DFT results

We ran r2SCAN+D3(BJ)-ATM on substitutional S on the Te site (next to 4 Cd) in ordered Cd0.75Hg0.25Te (space group Amm2, no. 38) (substitution level 1/16) (remark: doubtful: it includes the strain energy of another functional's geometry) and found that its substitution energy is -0.43 eV.

We ran PET-OMAD-S (machine-learned potential) on substitutional Pb on the In site in In2 Sn1 Zr5 (space group I4/mcm, no. 140) (substitution level 1/8) and found that its substitution energy is -0.08 eV.

We ran DFT-r2SCAN on Al substituting for Si (site 2 of 4) in Sn4Si4C5Ge3 (space group P1) (1 in 8) (remark: doubtful) and found that its substitution energy is -0.30 eV.

When substitutional Fe on the Pt site in Ag1 Pd6 Pt1 (space group P4/mmm, no. 123) (substitution level 1/4) is calculated with DFT-PBEsol, the substitution energy is -0.52 eV.

We ran DFT-PBEsol on substitutional Cd on the Ga site in Ag6 Ga1 Zn1 (space group P4/mmm, no. 123) (substitution level 1/4) and found that its substitution energy is -0.10 eV.

We ran r2SCAN+D3(BJ) on substitutional Nb on the Cu site (site 2 of 2) in kesterite-type Cu2ZnGeTe4 (substitution level 1/8) and found that its substitution energy is 1.46 eV.

We ran SevenNet-0 (machine-learned potential) on substitutional Zn on the In site (next to 3 In and 6 La) in Co2 In4 La3 (space group P3, no. 143) (substitution level 1/12) (remark: doubtful: it relaxed to a cell whose proportions differ from the given one's by over 8%) and found that its substitution energy is -0.09 eV.

When substitutional Al on the Zn site (site 4 of 5) in Mg1 S3 Se3 Zn5 (space group Cm, no. 8) (substitution level 1/15) is calculated with DFT-r2SCAN (remark: doubtful), the substitution energy is 1.35 eV.

We ran DFT-HSE06 on Si substituting for Ga (site 3 of 4) in Ga7AlSb8 (space group Amm2) (1 in 14) (remark: doubtful: it includes the strain energy of another functional's geometry) and found that its substitution energy is 1.75 eV.

When substitutional Ag on the Pt site in Ir1 Mg1 Pt1 Zn1 (space group F-43m, no. 216) (substitution level 1/8) is calculated with MACE-MPA-0 (machine-learned potential), the substitution energy is 1.07 eV.

When substitutional Mg on the Sn site (4-fold site) in Ba2 Bi1 Pd4 Sn3 (space group P-4m2, no. 115) (substitution level 1/9) is calculated with BEEF-vdW (remark: doubtful: it includes the strain energy of another functional's geometry), the substitution energy is 0.06 eV.

When substitutional Sn on the In site (site 1 of 4) in Ca1 In9 Y2 (space group P4/mmm, no. 123) (substitution level 1/18) is calculated with MACE-MPA-0 (machine-learned potential), the substitution energy is -0.11 eV.